crystal & symmetry & method & remark & excess enthalpy over a mechanical mixture of P21/c Pb$_{2}$O$_{3}$ and P21/c Sn$_{2}$O$_{3}$ [meV atom⁻¹] \\
\hline
Sn$_{3}$Pb$_{5}$O$_{12}$ & P1 & LDA & doubtful: it includes the strain energy of another functional's geometry & -58.59 \\